Calculated properties

## an O vacancy in amorphous In-Zn oxide (In:Zn = 5:1), 174-atom sample no. 1
HSE06 (relaxed in HSE06) + transition-state theory with r2SCAN prefactors results
remark: a learned potential made the glass; not checked against measurements
log10 of the diffusion prefactor in cm²/s (charge +2, 100 to 400 °C): -1.8

## an O vacancy in amorphous In-Zn oxide (In:Zn = 1:3), 153-atom sample no. 2
r2SCAN + transition-state theory results
remark: a learned potential made the glass; not checked against measurements
log10 of the diffusion prefactor in cm²/s (charge +2, 100 to 400 °C): -0.1